Q: What does PBEsol give for C2Ge3Si3 (Cm)?
A: The ΔE_f is 0.35 eV per atom.

Task: estimate the PBEsol result for LaVN2Br2 (Pmm2) (remark: doubtful: it includes the strain energy of another functional's geometry).
Answer: ΔE_f -1.16 eV per atom

Q: What does LDA give for IrNiGe2 (Pmc21)?
A: The ΔE_f is -0.37 eV per atom.

Task: estimate the PET-OMat-S (machine-learned potential) result for TiSi2C3 (P3m1).
Answer: ΔE_f -0.13 eV per atom